Computed values

Zn2Cu2Au2Pd (C2/m, #12), Hg substituting for Zn, substituted fraction x = 1/8
functional: r²SCAN
a-axis length: 8.611 Å
b: 3.762 Å
lattice constant c: 6.392 Å
⟨d⟩ from the doped site to its 12 NNs: 2.800 Å
relative change in volume per atom: 1.774 %

RuCr4, (100) film, roughly 10 Å in thickness, a {210} face of the cubic parent, outermost chromium substituted with tantalum
functional: PBEsol
work function φ: 4.10 eV